Simulation summary

Task: estimate the r²SCAN result for CuMoO4-III (space group P-1).
Answer: pressure derivative of the band gap -71.0 meV/GPa, theoretical bandgap volume deformation potential αV 5.37 eV, d ln M/d ln V 0.12 and bulk modulus B 75.6 GPa
As measured, CuMoO4 (P-1) has a bulk modulus of 62 GPa (α, third-order Birch-Murnaghan fit, B' = 5.1, high-pressure powder XRD).

Q: What does r²SCAN give for BaMo3O10 (barium trimolybdate) (space group P21/c)?
A: The pressure derivative of the band gap is -5.9 meV/GPa, the theoretical bandgap volume deformation potential αV is 0.25 eV, the theoretical derivative of the smallest direct gap with respect to ln V is -0.21 eV and the bulk modulus B is 42.8 GPa.

Q: What does r²SCAN give for BeP2 (beryllium diphosphide) (space group C2/c)?
A: The pressure derivative of the band gap is -13.5 meV/GPa, the theoretical bandgap volume deformation potential αV is 1.28 eV, the theoretical derivative of the smallest direct gap with respect to ln V is 1.13 eV and the bulk modulus B is 94.7 GPa.

Q: What does r²SCAN give for γ-magnesium orthogermanate?
A: The pressure derivative of the band gap is 43.2 meV/GPa, the theoretical bandgap volume deformation potential αV is -7.66 eV, the theoretical derivative of the smallest direct gap with respect to ln V is -7.66 eV and the bulk modulus B is 177 GPa.
When it is measured, the bulk modulus is 179 GPa (spinel, single crystal, 298 K, adiabatic).

Task: estimate the r2SCAN+U result for WMoF6 (space group R-3).
Answer: pressure derivative of the band gap -17.1 meV/GPa, theoretical bandgap volume deformation potential αV 0.40 eV, theoretical derivative of the smallest direct gap with respect to ln V 0.31 eV, d ln M/d ln V 0.00 and bulk modulus B 23.6 GPa

Q: What does r²SCAN give for Ca2CrN3 (space group P-1)?
A: The pressure derivative of the band gap is -15.4 meV/GPa, the theoretical bandgap volume deformation potential αV is 1.62 eV, the theoretical derivative of the smallest direct gap with respect to ln V is 1.63 eV and the bulk modulus B is 105 GPa.

Q: What does r²SCAN give for K2Li(NH2)3 (space group P42/m)?
A: The pressure derivative of the band gap is 121 meV/GPa, the theoretical bandgap volume deformation potential αV is -2.36 eV, the theoretical derivative of the smallest direct gap with respect to ln V is -2.63 eV and the bulk modulus B is 19.5 GPa.

Q: What does r²SCAN give for MgIrNbO6 (space group P42nm)?
A: The pressure derivative of the band gap is 4.6 meV/GPa, the theoretical bandgap volume deformation potential αV is -0.89 eV, the theoretical derivative of the smallest direct gap with respect to ln V is -0.93 eV, the d ln M/d ln V is 0.13 and the bulk modulus B is 193 GPa.

Q: What does r²SCAN give for HgZn2S3 (space group Fdd2)?
A: The pressure derivative of the band gap is 41.5 meV/GPa, the theoretical bandgap volume deformation potential αV is -2.95 eV, the theoretical derivative of the smallest direct gap with respect to ln V is -2.95 eV and the bulk modulus B is 71.1 GPa.

Task: estimate the r²SCAN result for SrCa3Hf4O12 (space group Pm).
Answer: pressure derivative of the band gap 10.4 meV/GPa, theoretical bandgap volume deformation potential αV -1.76 eV, theoretical derivative of the smallest direct gap with respect to ln V -1.76 eV and bulk modulus B 168 GPa

Task: estimate the r2SCAN+U result for Fe2V3Sb(PO4)6 (space group P1).
Answer: pressure derivative of the band gap 0.7 meV/GPa, theoretical bandgap volume deformation potential αV -0.10 eV, theoretical derivative of the smallest direct gap with respect to ln V -0.10 eV, d ln M/d ln V 0.07 and bulk modulus B 140 GPa

Task: estimate the r2SCAN+rVV10 result for C6H5N3 (space group P21/m).
Answer: pressure derivative of the band gap -1.3 meV/GPa, theoretical bandgap volume deformation potential αV 0.02 eV, theoretical derivative of the smallest direct gap with respect to ln V 0.43 eV and bulk modulus B 12.9 GPa